1. In<sub>2</sub>S<sub>3</sub> bilayer (α-In<sub>2</sub>Se<sub>3</sub> type) with the upper layer fourfold side up on the lower layer fourfold side down, sliding from AbBcA BaCcB to AbBcA CbAaC, with +4% biaxial strain applied, stacking notation starts at the bottom, capitals mark anions: DFT (LDA) (remark: not checked against measurements) energy of a shear domain wall (Frenkel-Kontorova model) 0.829 eV/nm, energy of a tensile domain wall (Frenkel-Kontorova model) 1.467 eV/nm, width of a tensile domain wall (Frenkel-Kontorova model) 4.69 nm
2. bilayer of SnSSe (S-Sn-Se from the bottom) on SnSSe (Se-Sn-S from the bottom) sliding from AcB CaB to AcB AbC stacking, bottom-up stacking notation, uppercase anions: DFT (LDA) (remark: not checked against measurements) energy of a shear domain wall (Frenkel-Kontorova model) 0.890 eV/nm, energy of a tensile domain wall (Frenkel-Kontorova model) 1.451 eV/nm, width of a tensile domain wall (Frenkel-Kontorova model) 4.76 nm